Calculated properties

At the r2SCAN + SOC level, ordered CsSe0.5S0.5 (space group P21/c, no. 14) shows a SOC-corrected r2SCAN band gap of 2.08 eV.
At the r2SCAN + SOC level, GeRuS (space group Pmn21) shows a SOC-corrected r2SCAN band gap of 0.75 eV.
According to r2SCAN + SOC, cesium pyrosulfate (space group C2/c, no. 15) has a SOC-corrected r2SCAN band gap of 6.00 eV.
According to r2SCAN + SOC, GeSe6Si2 (space group C2/c, no. 15) has a SOC-corrected r2SCAN band gap of 1.52 eV.